{"compound": "PrBiCu2O2S2", "space_group": "P4mm", "method": "r2SCAN meta-GGA", "Bader partial charge averaged over Pr sites [e]": 2.10, "Bader partial charge averaged over Bi sites [e]": 1.85, "Bader partial charge averaged over Cu sites [e]": 0.45, "Bader partial charge averaged over O sites [e]": -1.31, "Bader partial charge averaged over S sites [e]": -1.11}
{"compound": "CuTa2O6", "space_group": "P-1", "method": "r2SCAN+U", "Bader partial charge averaged over Cu sites [e]": 1.31, "Bader partial charge averaged over Ta sites [e]": 2.97, "Bader partial charge averaged over O sites [e]": -1.21}
{"compound": "C39H32CuIOP2", "space_group": "P1", "method": "r2SCAN+rVV10", "Bader partial charge averaged over Cu sites [e]": 0.32, "Bader partial charge averaged over H sites [e]": 0.05, "Bader partial charge averaged over C sites [e]": -0.10, "Bader partial charge averaged over P sites [e]": 1.81, "Bader partial charge averaged over O sites [e]": -1.20, "Bader partial charge averaged over I sites [e]": -0.57}
{"compound": "Al1 Ba1 Pt1", "space_group": "P4/nmm, #129", "method": "r2SCAN+rVV10", "Bader partial charge averaged over Ba sites [e]": 1.08, "Bader partial charge averaged over Pt sites [e]": -2.92, "Bader partial charge averaged over Al sites [e]": 1.84}